First-principles data

Task: estimate the r2SCAN+rVV10 result for RhSnTe (space group P2₁/c).
Answer: formation energy -0.55 eV per atom

Task: estimate the derived from AMSET without the carriers' screening of phonons (r2SCAN's bands fitted to HSE06's, with spin-orbit coupling), and from the phonons' Boltzmann equation (r2SCAN+rVV10) result for CaCdSeS (space group P3m1).
Answer: dimensionless figure of merit at 900 K, optimized over hole concentration, with the phonon thermal conductivity scaled from 300 K 0.416

Q: What does r²SCAN give for CaY₂O₄ (space group Fd3̄m)?
A: The bulk modulus K is 120 GPa.

Q: What does r²SCAN give for La₂Pt₈As (space group P4/mmm)?
A: The crystal density is 15.76 g/cc, the formation energy with respect to competing phases is 306 meV per atom, the atomization energy per atom is 5.74 eV per atom and the DOS(EF) is 0.18 per eV per atom.

Q: What does r2SCAN+rVV10 give for GeSbTe₃ (space group R3m)?
A: The shear modulus is 11 GPa and the Young's modulus is 29 GPa.

Task: estimate the r2SCAN+U result for Cs₂TlMoF₆(331) surface (space group Fm3̄m).
Answer: surface energy σ 0.30 J/m²

Task: estimate the HSE result for SrGa₂Te₄ (space group I4̄).
Answer: total magnetic moment per atom 0.00 μB/atom

Q: What does r²SCAN give for Sr3Nb4O12 (space group Im-3m)?
A: The bulk modulus K is 172 GPa.